Simulation summary

## low-density a-InGaZnO4 model with ρ = 5.53 g·cm⁻³, O atom (bonded to 2 In and 1 Ga; to 3 In and 1 Ga without the defect; 3.69 Å from the defect) at an O vacancy (charge 0; the missing O was bonded to 2 In and 1 Zn; nearest metals In at 1.6 Å, In at 1.9 Å, Zn at 3.4 Å, Zn at 3.4 Å and Zn at 3.5 Å)
HSE06 on r²SCAN geometries results
remark: such values missed their lab check; a learned potential made the glass
quadrupole coupling C_Q of ¹⁷O: 4.43 MHz